Calculated properties

- ScRh2Sb in Fm-3m: DFT-r2SCAN average volume of scandium atoms by Bader partitioning 9.9 Å^3, average volume of rhodium atoms by Bader partitioning 18.6 Å^3, average volume of antimony atoms by Bader partitioning 19.0 Å^3
- BaRu(BO3)2 in R-3c: DFT-HSE06 calculated E$_{g}$ (direct) 2.10 eV
- CrP$_{5}$O$_{15}$ in P2$_{1}$/m: r2SCAN+U+rVV10 energy above the ground-state hull 117 meV atom⁻¹, crystal density 2.61 g/cm^3
- Zr$_{6}$Pd$_{16}$Al$_{7}$ in Fm$\bar{3}$m: DFT-r2SCAN calculated band-gap energy 0.00 eV